When Rb₂TaNbO₆ (space group Pmm2, orthorhombic) is calculated with DFT (PBEsol) (remark: doubtful), the hole mass (harmonic mean over directions) is 1.624 m_e. We ran DFT (PBEsol) on LaBiAl₂O₆ (space group I4̄2m, tetragonal) and found that its hole mass (harmonic mean over directions) is 1.209 m_e. We ran DFT (PBEsol) on titanium dioxide(B) (remark: doubtful) and found that its hole mass (harmonic mean over directions) is 3.810 m_e. In experiments on TiO2 (anatase, I41/amd), the hole mass is 0.8 m_e. We ran PBE+SOC on a 2D sheet of PtS₂ (platinum disulfide) (biaxially strained in plane by +2%) and found that its hole mass (harmonic mean over directions) is 0.847 m_e. When 3R-InCuO₂ (at a pressure of 1.5 GPa) is calculated with mBJ (remark: doubtful), the hole mass (harmonic mean over directions) is 3.561 m_e. When Rb₂ClBr (space group P4mm, tetragonal) is calculated with DFT-LDA, the hole mass (harmonic mean over directions) is 1.157 m_e. We ran DFT (PBE) on Ba₃ZrTi₂O₉ (space group Pmm2, orthorhombic) ((001) plane strained biaxially by +2.4%) (remark: doubtful) and found that its hole mass (harmonic mean over directions) is 1.347 m_e. We ran DFT (PBEsol) on Sr₃Ti₂SnO₉ (space group P4/mmm, tetragonal) (uniaxial ε_[100] = +2.4%, ε⊥ = 0) (remark: doubtful) and found that its hole mass (harmonic mean over directions) is 1.196 m_e. When SnZnO2 (space group P3m1) is calculated with DFT (PBE), the hole mass (harmonic mean over directions) is 0.789 m_e. We ran r2SCAN+D4 on K3NaTe2O6 (space group P-3) (-1.2% biaxial strain in the (0001) plane) and found that its hole mass (harmonic mean over directions) is 2.074 m_e, its energy relative to the unstrained cell is 1.962 meV/atom and its mean in-plane stress, positive in tension is -1.147 GPa. We ran revPBE on wurtzite AlN (space group P63mc) (+0.8% uniaxial strain along [0001]) and found that its hole mass (harmonic mean over directions) is 0.699 m_e. When SiO₂ (silica) (space group Cc, monoclinic) is calculated with PBEsol+D3(BJ) (remark: doubtful), the hole mass (harmonic mean over directions) is 2.829 m_e.